formula & space group & functional & result \\
\hline
double perovskite Ba2NbO6Sc & Fm-3m & DFT-HSE06 & calculated band gap 4.23 eV \\
Na3BO3 & P21/c & DFT-PBEsol & enthalpy of formation -1.99 eV per atom \\